{"formula": "Fe2Au6Li", "sg": "C2/m", "case": "on the lattice of Fe2Au6Cu", "xc": "r2SCAN", "magnetic moment per atom [μB/atom]": 0.78}
{"formula": "La2Rh4FeBi3", "sg": "#115", "xc": "AM05", "remark": "not the ground state; doubtful: it includes the strain energy of another functional's geometry", "formation energy [eV per atom]": -0.38}
{"formula": "Nb2BiS6", "sg": "#12", "case": "-1.5% equibiaxial strain in (001), other strain components zero", "xc": "HSE06", "N(E) within ~0.2 eV of EF [states/eV per atom]": 0.093}
{"formula": "SnS (tin monosulfide)", "sg": "#31", "xc": "rev-vdW-DF2", "total-energy difference E − E_P4/nmm [meV/atom]": -104.6}
{"formula": "Sr2CN2H2", "sg": "#164", "xc": "PET-MAD-S 1.6 (machine-learned potential)", "B0 [GPa]": 48}
{"formula": "RbBeAs", "sg": "#194", "case": "in the RbBeP lattice", "xc": "r2SCAN", "Hill-averaged shear modulus GH [GPa]": 36.55, "VRH Young's modulus [GPa]": 90.63, "elastic constant C11 [GPa]": 146.4, "elastic constant C12 [GPa]": 45.59, "elastic constant C13 [GPa]": 15.04}
{"formula": "Ti5Ru7", "sg": "#164", "xc": "r²SCAN-L", "N(E) within ~0.4 eV of EF [states/eV per atom]": 1.106}
{"formula": "ordered Cd0.75Zn0.25S0.25Se0.75", "sg": "#156", "case": "uniaxial [1-100] strain of +1.5%", "xc": "HSE06", "computed electronic band gap [eV]": 1.53}